Simulation summary

AsAu₅Sr₆ (Immm) was studied in r2SCAN, where its ε″ (interband, 0.5 eV) equals 60, its ε″ (interband, 0.75 eV) equals 27, its ε″ (interband, 1 eV) equals 14, its ε″ (interband, 1.25 eV) equals 12, its ε″ (interband, 1.5 eV) equals 11 and its ε″ (interband, 2 eV) equals 9.4.
Within r2SCAN, CaPd₅Sc₄ (P4/mmm) is found to have an ε″ (interband, 3 eV) of 4.8 and an ε″ (interband, 5 eV) of 12.
Al₄LiPd₂ (R-3m) was studied in r2SCAN, where its ε″ (interband, 0.5 eV) equals 41, its ε″ (interband, 0.75 eV) equals 19, its ε″ (interband, 1 eV) equals 7.7, its ε″ (interband, 1.25 eV) equals 3.8, its ε″ (interband, 1.5 eV) equals 2.7 and its ε″ (interband, 2 eV) equals 1.8.
Within r2SCAN, AuPd₅Sc₂ (Pbam) is found to have an ε″ (interband, 0.5 eV) of 8.3, an ε″ (interband, 0.75 eV) of 5.9, an ε″ (interband, 1 eV) of 2.8, an ε″ (interband, 1.25 eV) of 5.3, an ε″ (interband, 1.5 eV) of 16 and an ε″ (interband, 2 eV) of 35.